When Ba₃La₂Y₂O₉ [No. 146] is calculated with r²SCAN+D3(BJ), the calculated Eg is 3.61 eV.
We ran PBEsol on ScCo₂Sn [No. 225] (+3% biaxial strain in the (001) plane, other dimensions held) (remark: without LO-TO splitting) and found that its highest Γ-point phonon frequency is 253 cm⁻¹.
We ran DD-RSH-CAM on ordered AlP₀.₇₅As₀.₂₅ [No. 115] (+2% biaxial strain in the (001) plane) and found that its calculated Eg is 2.08 eV.
We ran r2SCAN on TaIrRhZn [No. 119] and found that its unit cell dimension a is 4.102 angstrom, its lattice constant c is 6.973 angstrom, its D_calc is 15.32 g/cm³, its nearest-neighbor distance averaged over all atoms is 2.692 angstrom, its distance from rhodium to the closest atom in its first coordination shell is 2.692 angstrom and its longest Rh–X distance (X = first-shell neighbor) is 2.901 angstrom.
When Sr₂Ag₂Al [No. 71] is calculated with HSE06, the compression modulus is 37 GPa.
We ran HSE06 on HfCrAg [No. 129] (on the lattice of HfNbAg) and found that its minimum optical phonon frequency ω_min at the Γ point (imaginary modes negative) is -85.99 cm⁻¹.
When Lu₂PdAg [No. 123] is calculated with r2SCAN, the E_f is -0.64 eV per atom.
We ran PET-MAD-S 1.6 (machine-learned potential) on MgCd2WN4 [I-42m] and found that its Voigt–Reuss–Hill shear modulus is 47.59 GPa, its E_VRH is 126.1 GPa, its elastic constant C11 is 159.8 GPa, its elastic constant C12 is 94.85 GPa, its elastic constant C13 is 100.7 GPa and its elastic constant C33 is 171.8 GPa.